Calculated properties

Q: What does PBE give for rock-salt HgS (#225) (remark: doubtful)?
A: The density of states within about 0.4 eV of the Fermi level is 0.332 states/eV per atom.

Task: estimate the r²SCAN result for a neutral Al_Rh center in Ru₃RhAl₄ (#229) (32-atom cell) (remark: doubtful).
Answer: density of states within about 0.4 eV of the Fermi level 0.591 states/eV per atom